| formula | space group | case | theory | result |
|---|---|---|---|---|
| CaLa2Te3 | P-3m1 | sheared by +1.8% between the [0001] and [1-100] axes | AM05 | density of states within about 0.2 eV of the Fermi energy 0.439 states/eV per atom; E_strained − E_unstrained 1.481 meV atom⁻¹; shear stress τ 0.803 GPa |
| CoNiTa4 | I422 | - | revTPSS | density of states within about 0.2 eV of the Fermi energy 0.941 states/eV per atom |
| TaW2Ga | P4/mmm | on the lattice of TaV2Ga | MS-PBEl | density of states within about 0.2 eV of the Fermi energy 0.689 states/eV per atom; mean Fermi velocity ⟨v_F⟩ 3.935 10⁵ m/s |
| Ga4BP4Sb | R3m | at 12 GPa | DFT-HSE06 | density of states within about 0.2 eV of the Fermi energy 0.089 states/eV per atom |